{"formula": "ordered Cs₃TeSe₀.₅S₀.₅", "sg": "P3", "case": "cell parameters taken from Fr₆Te₂SeS", "xc": "r2SCAN", "lowest ω_opt(Γ) (< 0 if imaginary) [cm⁻¹]": 36.84, "orientationally averaged electronic relative permittivity εr,∞": 3.560, "isotropically averaged refractive index n(λ → ∞)": 1.887, "refractive index difference ne − no": 0.028}